First-principles data

Q: What does detailed balance with unit sticking on r²SCAN+rVV10//rev-vdW-DF2 give for CH4 adsorbed on the (110) facet of tetragonal-phase MoSi2 terminated by molybdenum and silicon (remark: the same calculation in rev-vdW-DF2 missed its lab check on binding energies)?
A: The log10 of the thermal desorption rate constant k_des in s⁻¹ at 200 °C is 11.0, the log10 of the thermal desorption rate constant k_des in s⁻¹ at 300 °C is 11.3 and the log10 of the thermal desorption rate constant k_des in s⁻¹ at 400 °C is 11.5.

Task: estimate the rev-vdW-DF2 result for AlH2F* dissociation to AlH2* + F* at the (110) surface of tungsten (remark: this method missed its lab check).
Answer: energy barrier for the surface reaction from the adsorbed initial state 1.19 eV and TS energy vs. gas-phase reactant -2.10 eV